## reaction of Si(OH)₃–OSiH₃ (model compound for SiO₂) with H₃PO₄ and the H₃O⁺ ion that cleaves the Si–O linkage in water, 3 further explicit waters, etchant at 1 mol/L, its parts already together, associative path
ωB97M-V/SMD//B3LYP-D4 results
remark: this method missed its lab check
relative electronic energy of the product complex (separated reactants set to zero): -30.5 kJ mol⁻¹

## the aqueous cleavage of the Si-N bond of Si(NH2)2F-N(SiH3)2 (a cluster model of silicon nitride) by H3PO4, 3 further explicit waters, etchant at 1 mol/L, associative path
ωB97M-V/SMD//B3LYP-D4 results
remark: this method missed its lab check
relative electronic energy of the product complex (separated reactants set to zero): -168.1 kJ mol⁻¹